First-principles data

ordered Sn₀.₂Si₀.₈C [#160] by PBE → formation energy per atom 0.05 eV per atom
TaSi3C2Ge2 [Cm] by GFN1-xTB (tight binding) → volume per atom 14.1 Å³ per atom
FeLiAs [#129], spins ferromagnetic by PBE → magnetic moment per atom 0.11 μB per atom
WNbCN [#156] by PBE → volume per atom 10.7 Å³ per atom
CSiO₄ [#20] by PBE → hole conductivity effective mass (directional harmonic mean) 2.014 m_e
Hf2SnGeO8 [Cm] by SevenNet-0 (machine-learned potential) → volume per atom 13.9 Å³ per atom
ordered Mg₀.₅Zn₀.₅O [#156], P3m1 order with 50% unlike pairs by optB88-vdW → E_rel (reference: P3m1 ordering, 33% unlike pairs) -2.207 meV atom⁻¹
TiHfMgO₅ [#38], -2.4% uniaxial strain along [001] by PBEsol → calculated lowest direct band-gap energy E_dir 3.222 eV
TiZrMg₂O₆ [#225] by rigid-ion Morse (force field) → lowest zone-center optical phonon frequency (negative if imaginary) -249.5 cm-1
CuNiCo₁₀ [#156], +1.6% biaxial strain in the (0001) plane by PBE → volume per atom 11.3 Å³ per atom
SnSiO4 [P-6m2] by PBE (remark: doubtful) → hole conductivity effective mass (directional harmonic mean) 5.029 m_e
SnHfZn₂N₄ [#7] by PBE (remark: doubtful) → hole conductivity effective mass (directional harmonic mean) 0.503 m_e
TiHfN [#65], -2% uniaxial strain along [010] by PBEsol → longest N–X distance (X = first-shell neighbor) 2.188 Å, ⟨ε⊥⟩ 0.480 %
Sb₂O₅ [#14], at 5 GPa by r2SCAN → lattice parameter a 9.646 Å, b-axis length 4.820 Å, c-axis length 7.131 Å, calculated density 6.913 g/cm³, mean NN distance 1.929 Å, minimum first-shell coordination distance d_min of Sb 1.876 Å; vs measured: Sb2O5 (C2/c) at ambient pressure: density = 6.7 g/cm³
ordered Ga₀.₅Al₀.₅N [#160] by PBEsol → calculated energy band gap 2.67 eV
PdPtLi₄F₁₂ [#166] by PET-MAD-S 1.6 (machine-learned potential) → formation energy per atom -2.11 eV per atom